{"compound": "AgCu2Sb4", "space_group": "R-3m", "method": "PBEsol", "remark": "without LO-TO splitting", "highest phonon wavenumber at q = 0 (without LO–TO splitting) [1/cm]": 163}
{"compound": "V3Mn2Al", "space_group": "P4/mmm, No. 123", "method": "HSE06", "remark": "without LO-TO splitting", "highest phonon wavenumber at q = 0 (without LO–TO splitting) [1/cm]": 369}
{"compound": "Hg2PoTe", "space_group": "P4/mmm, No. 123", "system": "+3% uniaxial deformation along [110]", "method": "r2SCAN", "remark": "without LO-TO splitting", "highest phonon wavenumber at q = 0 (without LO–TO splitting) [1/cm]": 112}
{"compound": "Bi3O4I", "space_group": "P4/mmm", "method": "PBEsol", "remark": "without LO-TO splitting", "highest phonon wavenumber at q = 0 (without LO–TO splitting) [1/cm]": 479}
{"compound": "V3SiO", "space_group": "Cmcm, No. 63", "method": "PBEsol", "remark": "without LO-TO splitting", "highest phonon wavenumber at q = 0 (without LO–TO splitting) [1/cm]": 636}
{"compound": "BaSrMgGa2Sb4", "space_group": "Cm, No. 8", "method": "SevenNet-l3i5 (machine-learned potential)", "remark": "doubtful: it relaxed to a cell whose proportions differ from the given one's by over 8%; without LO-TO splitting", "highest phonon wavenumber at q = 0 (without LO–TO splitting) [1/cm]": 199}
{"compound": "YLu2NbO7", "space_group": "Cmcm, No. 63", "method": "MACE-MPA-0 (machine-learned potential)", "remark": "without LO-TO splitting", "highest phonon wavenumber at q = 0 (without LO–TO splitting) [1/cm]": 893}
{"compound": "C8H18N2O4", "space_group": "C2/m, No. 12", "system": "at 3 GPa", "method": "rVV10", "remark": "without LO-TO splitting", "highest phonon wavenumber at q = 0 (without LO–TO splitting) [1/cm]": 3085}
{"compound": "Nb2Ru3Mo4", "space_group": "P-3m1", "method": "MACE-MPA-0 (machine-learned potential)", "remark": "without LO-TO splitting", "highest phonon wavenumber at q = 0 (without LO–TO splitting) [1/cm]": 201}
{"compound": "MnTa2Se4", "space_group": "C2/m, No. 12", "method": "PET-OMat-S (machine-learned potential)", "remark": "without LO-TO splitting", "highest phonon wavenumber at q = 0 (without LO–TO splitting) [1/cm]": 253}
{"compound": "BaAlCuS3", "space_group": "Cmcm, No. 63", "method": "PET-MAD-S 1.6 (machine-learned potential)", "remark": "without LO-TO splitting", "highest phonon wavenumber at q = 0 (without LO–TO splitting) [1/cm]": 342}
{"compound": "Pb3HgSSe3", "space_group": "Cm, No. 8", "method": "PBEsol", "remark": "without LO-TO splitting", "highest phonon wavenumber at q = 0 (without LO–TO splitting) [1/cm]": 237}